amorphous InGaZnO4 of low density (5.24 g/cm³), O atom (bonded to 1 In, 1 Ga and 1 Zn at 1.83 to 2.10 Å), defect-free, quenched sample 1
functional: r2SCAN with semicore states
remark: such values missed their lab check; a learned potential made the glass
quadrupole coupling C_Q of ¹⁷O: 5.51 MHz